## bare Ge(100), with buckled dimers (p(2×2)), reaction WF6 → WF5* + F* (dissociative adsorption), 1.28 nm² cell
RPBE//r2SCAN+rVV10 results
remark: not checked against measurements
adsorption energy before reaction (negative if bound): 0.77 eV
reaction energy (from the separated reactants to the product): 0.35 eV
reaction energy (from the separated reactants to the product, at the best site found): 0.16 eV

## zincblende gallium(III) phosphide (F$\bar{4}$3m), $\mathrm{Ir_{Ga}}$, net spin moment: 0 μB for charge 0, 1 μB for charge -1, metastable defect configuration for charge -1
HISS results
remark: the spin is unsure; such values missed their lab check
relaxation energy (charge 0, from the geometry of charge -1): 0.18 eV
Huang Rhys factor (charge 0, from the geometry of charge -1): 8.5
effective phonon energy (charge 0, along the 0/-1 configuration coordinate): 20 meV
relaxation energy (charge -1, from the geometry of charge 0): 0.18 eV
Huang Rhys factor (charge -1, from the geometry of charge 0): 8.2
effective phonon energy (charge -1, along the 0/-1 configuration coordinate): 20 meV

## cubic Y2O3 (Ia-3), Hf on Y's site next to N on O's site, charge -1, C1 symmetry, local vibrational mode: the only one, mainly a stretch of Hf-N
r2SCAN meta-GGA results
remark: its lab check passed, but had no case like this
harmonic wavenumber: 722 cm-1
harmonic wavenumber (¹⁵N in place of ¹⁴N at the defect's N): 704 cm-1

## the reaction Rh(C2H4)2(acac)* → Rh(C2H4)2* + acac* on Rh(111) precovered with 6.4 CH3 per nm², 1.57 nm² cell, acac: acetylacetonate
optB88-vdW//rev-vdW-DF2 results
remark: the same calculation in rev-vdW-DF2 missed its lab check on clean surfaces' barriers; the barrier may be too high, as the path starts above the reactants' lowest state; the saddle is mainly another motion than the bond's breaking
activation barrier from the adsorbed reactant: 1.75 eV
energy of the transition state relative to the gas-phase reactant: 0.45 eV

## the reaction Cu(P(CH3)3)(Cp)* → Cu(Cp)* + P(CH3)3* on Al-terminated θ-CuAl2(001) precovered with 16.4 H per nm², 1.83 nm² cell
RPBE//rev-vdW-DF2 results
remark: the surface itself rearranges; the layer rearranges into a higher form than its reference, and a lower one may exist; may include a further rebuilding of the surface
energy of the transition state relative to the gas-phase reactant: 1.35 eV
energy of the transition state less that on the clean surface, both relative to the gas: 1.40 eV

## bare Ir(111), band of the antisymmetric C-H stretch of CH2 bonded to C and Zn (mixed with the antisymmetric C-H stretch of CH3 bonded to C; one mode per cell) at the reacting site after the step ZnEt2 → ZnEt* + Et*, 1.0 nm² cell
rev-vdW-DF2 results
remark: the product may have lower forms
mean length of the stretching bonds: 1.103 Å

## H at an interstitial site in amorphous In-Y oxide (In:Y = 5:1 at. ratio), charge -1 (hydroxyl), O–In bond lengths 2.18, 2.36 and 2.36 Å, H to next O 2.64 Å
r2SCAN meta-GGA results
remark: a learned potential made the glass; this method's wavenumbers just missed their lab check
harmonic O-H stretch wavenumber: 3643 cm-1
O-H bond length: 0.972 Å
Bader charge of H: 0.57 e

## hydroxylated m-HfO$_2$($\bar{1}$11) with 2.3 terminal OH, 2.3 bridging OH and 2.3 H$_2$O per nm², Al atom (in C4H10AlO; bonded to O and C, and to 2 O of the surface) of the adsorbed product of the step O-H* + AlMe2(OiPr) → O-AlMe(OiPr)* + CH4, coverage 0.76 × 10¹⁴ cm⁻²
HSE06 ΔSCF on r2SCAN+rVV10 geometries results
remark: not checked against measurements; the product may have lower forms
core-level Al 2p3/2 binding-energy shift (relative to Al bonded to O and 2 C in gaseous AlMe2(OiPr)): -0.62 eV